First-principles data

With r2SCAN+rVV10 shifted to the HSE06 gap, we obtain for Ba2ZnSi2S7 (C2/c) a refractive index at 589 nm (at 34° from a) of 2.21, a refractive index at 589 nm (at 11° from c) of 2.23 and a refractive index at 589 nm (along b) of 2.24. Calculations on stillwellite-type PrSiBO5 (P31, No. 144) with r²SCAN yield a formation energy of -3.21 eV/atom. With r2SCAN+rVV10, we obtain for antiperovskite Sr3SnO a states at the Fermi level per eV per atom of its element (Sr 4d) of 0.003, a states at the Fermi level per eV per atom of its element (Sn 5s) of 0.00, a states at the Fermi level per eV per atom of its element (Sn 5p) of 0.006 and a states at the Fermi level per eV per atom of its element (O 2p) of 0.00. Calculations on Ba6As3O (Cmc21, No. 36) with r2SCAN+rVV10 yield a net magnetic moment of 0.09 μB/atom. Calculations on Cu3Mo2O8(OH)2 (P-1, No. 2) with r2SCAN shifted to the HSE06 gap yield a refractive index at 589 nm (at 41° from b) of 1.96, a refractive index at 589 nm (at 33° from a) of 2.00 and a refractive index at 589 nm (at 35° from c) of 2.05. With r²SCAN, we obtain for CrVSe3 (P21/m) an energy above hull of 17 meV/atom, a cohesive energy of 4.06 eV/atom and a density of 5.57 g/cm³. With r2SCAN+rVV10, we obtain for Cs3NaAu2As2 (Pm, No. 6) a hole mass (along b) of 1.6 m_e, a hole mass (along c) of 2.2 m_e and a hole mass (normal to the bc plane) of 7.3 m_e. Calculations on Hg2AsF6 (C2/m, No. 12) with r2SCAN+rVV10 yield a mean Bader basin volume (Hg) of 26.2 Å³, a mean Bader basin volume (As) of 5.0 Å³ and a mean Bader basin volume (F) of 14.1 Å³. Calculations on huntite-type HoAl3(BO3)4 with HSE (remark: 4f levels left out) yield a computed band gap of 7.53 eV. With r²SCAN, we obtain for EuRhTeO6 (P-31c, No. 163) a quadrupole coupling size (O) of 6.75 MHz and a highest NQR line (O) of 1.87 MHz. With r²SCAN, we obtain for Y2Mn3Ge5 (Ibam, No. 72) a states at the Fermi level of 0.47 per eV per atom. With r²SCAN, we obtain for Y2Rh4ZnGa3 (P-4m2) a mean Bader basin volume (Y) of 15.7 Å³, a mean Bader basin volume (Rh) of 21.6 Å³, a mean Bader basin volume (Zn) of 14.3 Å³ and a mean Bader basin volume (Ga) of 14.8 Å³.